- Co2 Ni1 W1 (space group P4/mmm), Fe_Ni center, on 1 of 8 sublattice sites: rev-vdW-DF2 (remark: doubtful: the average over energy may be far from the value at the Fermi level itself, and can even change the other way) density of states within about 0.4 eV of the Fermi level 0.774 states/eV per atom